First-principles data

orthorhombic RbCuAu4 (Cmmm) by DFT-r2SCAN => computed E_g 0.00 eV